Task: estimate the LDA result for a sheet of HfZrTi2Se8 (P2/m) (2 layers).
Answer: work function 5.62 eV